DFT results

Ba5AgAu4 [P4/mmm] by r2SCAN => imaginary dielectric function ε2 (interband only) at 3 eV 3.5, imaginary dielectric function ε2 (interband only) at 5 eV 5.3
SrCaB2O5 [Pbca] by r2SCAN => modulus of elasticity in shear 37.3 GPa, E 96.8 GPa, Poisson's ratio (μ) 0.30, D_calc 3.37 g/cm3, bulk modulus under hydrostatic loading 75.8 GPa, universal anisotropic index 0.53
Ta2NbTe2S4 [P3m1] by r2SCAN+rVV10 => DOS(EF) (with SOC) 0.67 per eV per atom
Sc2BiSb [P63/mmc] by r2SCAN+rVV10 => ρλ product along the least favorable axis 63.7 ×10⁻¹⁶ Ω m²
Sm2Cr2C3 [C2/m] by r2SCAN => Cr-site Vzz 2.09 ×10²¹ V/m², electric field gradient asymmetry η at the chromium nucleus 0.33, abs(CQ) for Cr 7.58 MHz, max. NQR freq. (Cr) 3.86 MHz
C20H14MnO10 [P-1] by r2SCAN+rVV10 shifted to the HSE06 gap => n (λ = 589 nm, E at 6° to b) 1.55, RI at 589 nm (vibration direction 35° from a) 1.87, 589 nm refractive index for polarization 30° off the c-axis 2.20
Y2Cu4Zn3Al [P-4m2] by r2SCAN => intraband plasma frequency 5.72 eV, Fermi-surface rms average of vF 6.20 ×10⁵ m/s, interconnect figure of merit ρλ 9.76 ×10⁻¹⁶ Ω m², ħω_p,min 4.32 eV, maximum Drude plasma frequency 6.31 eV, electrical resistivity times electron mean free path (ρ·λ) for transport along the best axis 7.99 ×10⁻¹⁶ Ω m²
Rh2Sb [Fm-3m] by r2SCAN => real part of the dielectric constant at a wavelength of 633 nm -4.4, imaginary relative permittivity (2nk) at 633 nm 21